{"formula": "bare Mo(110) facet", "case": "reaction TiCl2* → TiCl* + Cl* (further dissociation; following TiCl4 → TiCl3* + Cl* and then TiCl3* → TiCl2* + Cl*; the grafted Ti is bonded to four Mo of the surface), 1.12 nm² supercell", "xc": "transition-state theory on r2SCAN+rVV10", "remark": "not checked against measurements", "log10 of the rate coefficient in s⁻¹ for crossing the barrier from the path's starting point at 100 °C": 6.8, "log10 of the rate coefficient in s⁻¹ for crossing the barrier from the path's starting point at 200 °C": 8.0, "log10 of the rate coefficient in s⁻¹ for crossing the barrier from the path's starting point at 300 °C": 8.8, "log10 of the rate coefficient in s⁻¹ for crossing the barrier from the path's starting point at 400 °C": 9.4}
{"formula": "gas-phase reaction B(OEt)3 + HF → BF(OEt)2 + EtOH", "xc": "transition-state theory on ωB97M-V//PBE0-D3(BJ)", "remark": "not checked against measurements; the barrier from the reactants' complex may be much higher", "log10(k_obs/s⁻¹) under pseudo-first-order conditions, 100 Pa co-reactant, 200 °C": -4.6, "log10(k_obs/s⁻¹) under pseudo-first-order conditions, 100 Pa co-reactant, 300 °C": -3.4, "log10(k_obs/s⁻¹) under pseudo-first-order conditions, 100 Pa co-reactant, 400 °C": -2.4}
{"formula": "In-Ga-Zn oxide (amorphous, 1:1:4 metal atomic ratio)", "case": "O atom (bonded to 4 Zn; 2.97 Å from the defect) at interstitial H (charge -1; as H on metal; nearest metals Zn at 1.6 Å, Zn at 2.0 Å, Zn at 2.5 Å, Zn at 2.7 Å and Zn at 3.1 Å)", "xc": "HSE06 on r2SCAN geometries", "remark": "such values missed their lab check; a learned potential made the glass; usually not the lowest form at this charge", "C_Q(¹⁷O) [MHz]": -1.73}
{"formula": "β-gallia", "sg": "C2/m, No. 12", "case": "P at the O position (P(O)), charge 0, spin 1/2, on the O site with 3 Ga at a mean 1.91 Å, about Cs symmetry, nucleus: Ga with 5 O at 1.95 to 2.18 Å and 1 P at 2.27 Å, 2.27 Å from the atom with the most spin, mean of 2 alike", "xc": "r2SCAN on HSE06 geometries", "remark": "this charge is never the stable one", "nuclear quadrupole coupling constant (NQCC) of gallium-69 [MHz]": -30.8, "atomic spin population (Voronoi partitioning) [electrons]": 0.015}
{"formula": "gaseous CuMe2", "case": "name: dimethylcopper", "xc": "ωB97M-V//ωB97X-D3(BJ)", "remark": "spin-contaminated", "energy change of the cation on relaxation from the neutral geometry (with rearrangement) [eV]": -2.35}
{"formula": "amorphous HfO2 surface with OH at an areal density of 6.7 nm⁻²", "case": "Hf atom (in Cl3Hf; bonded to 3 Cl, and to 2 O of the surface) of the adsorbed product of the step O-H* + HfCl4 → O-HfCl3* + HCl, θ = 0.84 nm⁻²", "xc": "PBEsol ΔSCF on r2SCAN+rVV10 geometries", "remark": "its lab check passed, but had no case like this; one small patch, and a learned potential made the glass; its calibration, in a metal, may not carry over; the product may have lower forms; less sure for a transition metal in a compound", "Hf 4f7/2 BE (vs. E_vac of the adsorbate-free surface, one-point calibration to experiment) [eV]": 20.83}
{"formula": "dissociation of adsorbed SiHN(CH3)2 into SiN(CH3)2* and H* on Si-terminated t-MoSi2(112) (tetragonal)", "xc": "r2SCAN+rVV10//rev-vdW-DF2", "remark": "the same calculation in rev-vdW-DF2 missed its lab check; the surface itself rearranges; a lower path, on which other bonds change too, may exist; the barrier may be too low, as DFT didn't follow the whole path", "reaction barrier measured from the adsorbed reactant [eV]": 0.98}
{"formula": "Ge:Sn (Fd-3m, 3.12 at.% substitutional, N_Sn = 1.4×10²¹ cm⁻³)", "case": "periodic neutral impurities, r2SCAN lattice of the undoped host, spin-orbit coupling neglected, conduction band minimum taken at the L point", "xc": "HSE06 on r2SCAN geometries", "remark": "not checked against measurements", "host-band free-carrier count per dopant": 0.00, "calculated Eg between filled and empty bands (doped supercell, sampled k-points) [eV]": 0.686}
{"formula": "a-Ta2O5 slab with 4.7 surface OH per nm²", "case": "reaction C2H3O2* + H2 → AcOH + H* at a full inhibitor layer of acetic acid (bound by AcOH + OH* → C2H3O2* + H2O; 3.9 per nm²), 1.27 nm² supercell, gas pressure 10 Pa", "xc": "transition-state theory on rev-vdW-DF2//r2SCAN+rVV10", "remark": "r2SCAN+rVV10 missed its lab check on layers' densities and losses; one patch of a glass that a learned potential made; the loss may only thin the layer; the reference surface relaxed to a lower form; the slab has a lower form", "common logarithm of the net per-site reaction rate in s⁻¹ at 150 °C, competition from other reactions ignored": -15.7, "common logarithm of the net per-site reaction rate in s⁻¹ at 250 °C, competition from other reactions ignored": -11.3, "common logarithm of the net per-site reaction rate in s⁻¹ at 350 °C, competition from other reactions ignored": -8.4, "common logarithm of the net per-site reaction rate in s⁻¹ at 450 °C, competition from other reactions ignored": -6.3}
{"formula": "amorphous In-Ga-Zn oxide (In:Ga:Zn = 3:1:1)", "case": "In atom (neighbours O at 2.13, 2.13, 2.16, 2.22, 2.23 and 2.28 Å; nearest metal Zn at 3.03 Å; 5.09 Å from the defect) at an O vacancy (charge +1; the missing O was bonded to 4 In; nearest metals In at 1.9 Å, In at 2.1 Å, In at 2.3 Å, In at 2.8 Å and Zn at 3.8 Å)", "xc": "LAK on r2SCAN geometries", "remark": "a learned potential made the glass; the structure isn't a minimum in HSE06; this form is never the stable one in HSE06", "spin-up minus spin-down s-electron count in the atomic PAW sphere [electrons]": 0.002, "atomic p spin population (PAW sphere) [electrons]": 0.002, "spin-up minus spin-down d occupation in the atom's PAW sphere [electrons]": 0.001}
{"formula": "dried amorphous SiO2, with strained, exposed Si and 1.4 free OH per nm²", "case": "Ta atom (bonded to 5 Cl, and to O of the surface) of intact adsorbed TaCl5, coverage 0.69 per nm²", "xc": "r2SCAN on r2SCAN+rVV10 geometries", "remark": "one small patch, and a learned potential made the glass; the surface is metastable, as it has a lower form; at best metastable, as a reacted form is lower; a bond of the surface opens", "Bader atomic charge q(Ta) in the electronic ground state [e]": 2.63, "q_Bader(Ta) with the core hole (hole charge included) [e]": 2.36, "adsorbate Bader electron gain in the core-hole state (overstates charge transfer)": 0.24}
{"formula": "orthorhombic (Pca2_1) Hf0.5Zr0.5O2(001) ferroelectric capacitor with Mo(110) electrodes at zero bias", "case": "film: ordered alloy of 8 cation planes, electrodes: bcc Mo strained to the film, interfaces: abrupt, single domain, P reference: cubic fluorite, added F at top interface: 1/2 per outermost cation, P direction: toward top interface", "xc": "r2SCAN+rVV10", "remark": "not checked against measurements; includes any change in the interface's reconstruction", "energy change from the stoichiometric interface (relative to F2 at 0 K, uncorrected) [eV per F added]": -4.56}
{"formula": "monoclinic zirconium oxide", "case": "S at the O position (S(O)), on O bonded to 3 Zr at 2.09 Å on average, magnetization 1 μB per cell at charge +1 and 0 μB per cell at charge 0", "xc": "DFT-r2SCAN", "remark": "it has rearranged away from the named sites; one charge is never the lowest (negative U); the host also self-traps holes; such energies were too low in their lab check", "vertical photoluminescence energy for hole capture at charge 0 [eV]": 0.08, "vertical valence-band-to-defect transition energy, initial charge +1 [eV]": 2.12}
{"formula": "gaseous PMe2Ph", "case": "name: dimethyl(phenyl)phosphine", "xc": "ωB97M-V//ωB97X-D3(BJ)", "remark": "not checked against measurements", "vertical ionisation energy (VIE) [eV]": 8.14, "adiabatic ionization energy [eV]": 7.46}
{"formula": "gaseous ReF4", "case": "name: rhenium tetrafluoride", "xc": "ωB97M-V//ωB97X-D3(BJ)", "remark": "not checked against measurements; a ground state's spin is unsure", "adiabatic electron affinity (AEA) [eV]": 3.14, "anion VDE [eV]": 3.28}
{"formula": "amorphous gallium zinc oxide with an atomic Ga:Zn ratio of 2:1", "case": "Zn atom (bonded to 4 O; 3.85 Å from the defect) at an O vacancy holding one H (charge -1; as H on metal; the missing O was bonded to 2 Ga and 2 Zn; nearest metals Ga at 1.1 Å, Ga at 1.7 Å, Zn at 2.5 Å, Ga at 3.2 Å and Zn at 3.4 Å)", "xc": "DFT-r2SCAN", "remark": "such values missed their lab check; a learned potential made the glass; metals trap two of the electrons, and in HSE06 such forms are almost never as stable as charge +1; includes a lasting rearrangement of the glass", "C_Q(⁶⁷Zn) [MHz]": 37.7, "electric field gradient asymmetry parameter": 0.36}
{"formula": "gaseous NiHBr⁺", "case": "rearranged, cation of: bromohydridonickel", "xc": "ωB97M-V//ωB97X-D3(BJ)", "ground state multiplicity M": 2}
{"formula": "rock-salt MgO with 6 Be for Mg in 16 formula units", "case": "one quasi-random cell, stress-free, space group P1, pseudocubic axes a ≤ b ≤ c", "xc": "DFT-PBEsol", "remark": "not checked against measurements; the rock-salt cell is probably only metastable; the rock-salt cell is far from its ideal form", "lattice parameter along the a axis [Å]": 3.985, "b [Å]": 4.312, "unit cell parameter c [Å]": 4.431, "V_cell/Z [Å3]": 19.03, "largest cell-angle deviation Δθ_max from 90° [deg]": 0.9}
{"formula": "β-Si3N4(0001) with 6.0 NH2 and 6.0 NH per nm²", "case": "F atom (in F4H3MoN2; bonded to Mo; accepting an H bond from N) of the adsorbed product of the step N-MoF5* + N2H4 → N-MoF4(NHNH2)* + HF (earlier: MoF6 binds at N-H and loses F as HF), coverage 0.67 per nm²", "xc": "HSE06 ΔSCF on r2SCAN+rVV10 geometries", "remark": "not checked against measurements; the product may have lower forms", "F 1s CLS vs. Mo-bonded F in gas-phase MoF6 [eV]": -6.15}
{"formula": "dissociative (e,2e) reaction of gas-phase ZnHI leading to neutral ZnI and the H⁺ ion", "xc": "ωB97M-V//ωB97X-D3(BJ)", "remark": "not checked against measurements", "thermodynamic energy threshold E_thr at 0 K [eV]": 16.73}
{"formula": "tantalum metal", "sg": "Im-3m, No. 229", "case": "Cu at a substitutional site (Cu(Ta))", "xc": "RPBE + defect scattering theory", "residual resistivity increase per at.% of defects, dilute limit [μΩ cm per at.%]": 4.36}
{"formula": "Ge–H bond scission by OH⁻(aq) in the GeH(GeH3)2-H cluster model of germanium", "case": "3 additional explicit water molecules, 1 M etchant, direct pathway without an adduct, not the lowest path found", "xc": "DLPNO-CCSD(T)/CBS//B3LYP-D4 plus ωB97M-V/SMD solvation", "remark": "this method missed its lab check; ωB97M-V's barriers for Ge and SiGe are far above those from measured etch rates", "Gibbs energy of activation at 25 °C taken as the largest increase from the reactants or any preceding minimum [kJ mol⁻¹]": 149.8}
{"formula": "ionizing electron collision that splits a free SnS molecule to give S + Sn⁺ + 2e", "xc": "ωB97M-V//ωB97X-D3(BJ)", "remark": "not checked against measurements", "thermodynamic energy threshold E_thr at 0 K [eV]": 11.82}
{"formula": "bare Si(100) p(2×2) surface with tilted dimers", "case": "N atom (bonded to 2 C and Sn, and to Si of the surface) of intact adsorbed Sn(NMe2)4, θ = 0.85 nm⁻²", "xc": "PBEsol ΔSCF on r2SCAN+rVV10 geometries", "remark": "its lab check passed, but had no case like this; at best metastable, as a reacted form is lower", "N 1s BE (vs. E_vac of the adsorbate-free surface, one-point calibration to experiment) [eV]": 404.70}
{"formula": "Cu (111), bare", "case": "isopropoxodimethylaluminium adsorbed on a full inhibitor layer of acetylacetone (enol) (bound by Hacac → C5H7O2* + ½ H2; 2.7 per nm²), less one molecule per cell,, surface cell area 1.48 nm²", "xc": "r2SCAN+rVV10", "shortest oxygen–copper distance, from the molecule to the surface [Å]": 2.16, "nearest-neighbor distance from the molecule's Al to inhibitor O [Å]": 1.86, "precursor Al height above the top non-hydrogen atom of the undisturbed layer [Å]": -0.4, "sum of the Bader net atomic charges over the adsorbed molecule [e]": 0.04}
{"formula": "In-Ga-Zn oxide (amorphous, 3:2:1 metal atomic ratio)", "case": "O atom (bonded to 1 In and 2 Ga; 2.52 Å from the defect) at an O vacancy (charge +2; the missing O was bonded to 2 In and 2 Ga; nearest metals In at 2.2 Å, Ga at 2.2 Å, Ga at 2.3 Å, In at 2.4 Å and In at 3.0 Å)", "xc": "HSE06 on r2SCAN geometries", "remark": "such values missed their lab check; a learned potential made the glass; includes a lasting rearrangement of the glass", "C_Q(¹⁷O) [MHz]": 3.75}
{"formula": "the gas-phase reaction BiH2(iPr) → BiH + C3H8", "xc": "ωB97M-V//PBE0-D3(BJ)", "remark": "not checked against measurements; spin-orbit coupling is treated only roughly", "ΔH_rxn at 298 K [kJ mol⁻¹]": -26.9, "ΔG (298 K, 1 bar) [kJ mol⁻¹]": -65, "ΔG (500 K, 1 bar) [kJ mol⁻¹]": -91, "ΔG (700 K, 1 bar) [kJ mol⁻¹]": -116}
{"formula": "tetragonal (P42/nmc) ZrO2:Ba with Ba at a cation-site fraction of 3.12% and compensating V_O at an O-site fraction of 1.56%", "case": "epitaxially strained to the (111) plane of the polar phase at +3% biaxial strain, in its own lowest-energy orientation, single Zr31BaO63 SQS", "xc": "DFT-r2SCAN", "remark": "not checked against measurements; the tetragonal cell is distorted, and is tetragonal only on average", "min(apc, bpc, cpc) [Å]": 5.184, "intermediate pseudocubic lattice constant [Å]": 5.193, "pseudocubic long-axis length [Å]": 5.274}
{"formula": "Hf0.5Zr0.5O2 in the polar orthorhombic phase (space group Pca2_1, No. 29) with uncompensated V_O on 1.56% of O sites", "case": "unstressed, a single quasi-random Hf16Zr16O63 supercell, uniform P reversal in which polar and spacer layers trade places", "xc": "r2SCAN+rVV10", "average anion displacement during polarization switching, measured against the cations [Å]": 0.579, "effective charge of an anion over its travel [e]": -1.99}
{"formula": "gaseous RuFCl2", "case": "name: dichlorofluororuthenium", "xc": "B2GP-PLYP-D3(BJ)//ωB97X-D3(BJ)", "remark": "not checked against measurements; an electronic state is unsure", "vertical ionisation energy (VIE) [eV]": 9.77, "electron affinity (vertical) [eV]": 2.83, "adiabatic electron affinity (AEA) [eV]": 3.52}
{"formula": "gas-phase reaction MoBr3 → MoBr2 + Br", "xc": "a collision-limit estimate on r2SCAN-D4//PBE0-D3(BJ)", "remark": "not checked against measurements", "log10 of an upper bound on the high-pressure rate constant in s⁻¹ at 200 °C": -19.5, "log10 of an upper bound on the high-pressure rate constant in s⁻¹ at 300 °C": -13.1, "log10 of an upper bound on the high-pressure rate constant in s⁻¹ at 400 °C": -8.7}
{"formula": "N_O in amorphous In-Ga-Zn-O (In:Ga:Zn = 1:2:1)", "case": "O site originally coordinated by two Ga (1.95, 1.98 Å), Zn (2.03 Å) and In (2.16 Å), EF at the CBM, referenced to ½N2 and ½O2", "xc": "DFT-r2SCAN", "remark": "a learned potential made the glass; not checked against measurements, and a related check on crystals missed; a single hole may be bound too weakly; one site in one model", "E_f (q = 0) [eV]": 4.68}